First-principles data

PbTe$_{3}$ (Im$\bar{3}$m, #229) | r2SCAN+rVV10 | unscreened plasma energy of free electrons: 7.33 eV | lowest plasmon: 5.68 eV | sunlight absorbed by an opaque piece: 29 % | daylight through a 10 nm film: 11 % | mean interband ε2 from 800 to 2500 nm: 4.8
AgOF$_{2}$ (C2, #5) | r2SCAN+rVV10 | energy above hull: 79 meV/atom | cohesive energy: 2.89 eV/atom | density: 4.09 g/cm³
CsHoMnCl₆ (P312, no. 149) | r2SCAN+U+rVV10 shifted to the HSE06 gap (remark: 4f levels left out) | onset of direct absorption at 1 per μm: 5.75 eV | theoretical onset above band gap: 0.25 eV | onset of direct absorption at 10 per μm: 6.70 eV | direct absorption at 589 nm: 0.00 per μm | efficiency of an ideal solar cell 0.5 μm thick by direct absorption: 0.0 %
MnGaIO$_{6}$ (P$\bar{3}$1c, #163) | DFT-HSE06 | theoretical least direct gap: 2.91 eV | theoretical band gap with spin-orbit coupling: 2.91 eV
BaBiCuSe$_{3}$ (P2$_{1}$/m, #11) | r2SCAN+rVV10 | formation energy: -1.0 eV per atom
YPdCuSn2 (I-4m2) | DFT-r2SCAN | absorption of a small sphere in water (400 to 700 nm): 19 μm²/μm³ | absorption of a small sphere in water (700 to 1350 nm): 7.4 μm²/μm³
KSnBi (P6$_{3}$mc, #186) | DFT-HSE06 | theoretical band gap: 0.1 eV
LiNdTiO$_{4}$ (P4/nmm, #129) | DFT-HSE06 (remark: 4f levels left out) | theoretical least direct gap: 4.14 eV
K$_{3}$Tl(SO$_{4}$)$_{2}$ (P$\bar{3}$m1, #164) | DFT-r2SCAN | electrons per atom (filled shells, K 3p): 6.0 | band centre from the valence band top (filled shells, K 3p): -11.71 eV | electrons per atom (filled shells, Tl 6s): 1.9 | band centre from the valence band top (filled shells, Tl 6s): -2.53 eV | electrons per atom (filled shells, Tl 6p): 0.5 | band centre from the valence band top (filled shells, Tl 6p): -4.57 eV
Ag$_{6}$Zn$_{5}$Ga (Cmmm, #65) | DFT-r2SCAN | elastic constant (C11): 166 GPa | elastic constant (C12): 48.1 GPa | elastic constant (C13): 102 GPa | elastic constant (C22): 165 GPa | elastic constant (C23): 103 GPa | elastic constant (C33): 108 GPa
Mg$_{13}$Al$_{14}$ (Im$\bar{3}$m, #229) | DFT-r2SCAN | electrons outside the atoms per formula unit: 5.25
Y$_{3}$Au$_{2}$Al$_{4}$ (C2/m, #12) | DFT-r2SCAN | interband ε2 (3 eV): 12 | interband ε2 (5 eV): 8.1